Computed values

As2O3 [C2], sheet, 3 layers | HSE06+D3 | calculated smallest valence-to-conduction band gap at the same k-point: 5.291 eV [experiment: bulk As2O3 (monoclinic, P21/c): band gap = 4.0 eV]